Simulation summary

DFT-PBEsol gives Fe3 In1 (space group Pm-3m, #221) (remark: without LO-TO splitting) a highest zone-center phonon of 273 cm-1.
DFT-PBEsol gives an isolated sheet of Se1 Te1 W1 an electron affinity of 3.4 eV.
PET-OMAD-S (machine-learned potential) predicts that Nb1 Ru3 Ta1 Ti1 (space group Pmm2, #25) (-2.25% biaxial strain in the (001) plane, other dimensions held) has an energy relative to the unstrained cell of 24.85 meV/atom and a mean in-plane stress, positive in tension of -12.47 GPa.
WC predicts that Hg1 Mg1 Se1 Te1 (space group P3m1, #156) has an electron effective mass of 0.05 m_e.